## niobium phosphide (NbP) in Fm-3m
LDA results
density of electronic states g(E) within roughly 0.2 eV on either side of the Fermi level: 0.706 states/eV per atom

## ordered Hf0.25Ti0.75Si in Pm, +1% biaxial strain in the (001) plane
PBEsol results
average volume per atom: 15 Å^3/atom

## ordered Sn0.1Si0.4Ge0.5 in I-4m2, -3.6% biaxial strain in the (001) plane
PET-OMat-S (machine-learned potential) results
lowest q = 0 optical phonon frequency ν_opt (minus sign if imaginary): 51.22 cm⁻¹

## MgGeN2 in P3m1, at 8 GPa
PBEsol results
remark: doubtful
shortest center-to-vertex distance in the N coordination polyhedron: 1.744 angstrom

## MnNiSSe in Pmc21, +1% uniaxial strain along [100]
PBEsol results
unit-cell parameter a: 3.762 angstrom
b-axis length: 5.571 angstrom
cell parameter along the c axis: 6.495 angstrom
theoretical density: 5.482 g/cc
average nearest-neighbor distance: 2.210 angstrom
shortest center-to-vertex distance in the Se coordination polyhedron: 2.350 angstrom

## TiAgCoAl intermetallic in P4mm
LDA results
remark: doubtful: it includes the strain energy of another functional's geometry
formation energy: -0.3 eV per atom

## HfSnS4 in P-4m2
PBE results
average volume per atom: 22 Å^3/atom

## AgAu4Al intermetallic in P-6m2
WC results
density of electronic states g(E) within roughly 0.2 eV on either side of the Fermi level: 0.285 states/eV per atom